formula, case, functional, remark, transition level above valence band of orthorhombic Hf0.5Zr0.5O2 (+2/0) [eV]
an O vacancy near the interface of orthorhombic Hf0.5Zr0.5O2(100) on amorphous SiO2, "4.6 Å into the amorphous SiO2 from interface 2, at a site bonded to 2 Si", TASK, one site in one model; not converged with the cell's size; the same calculation in HSE06 missed its lab check, 1.49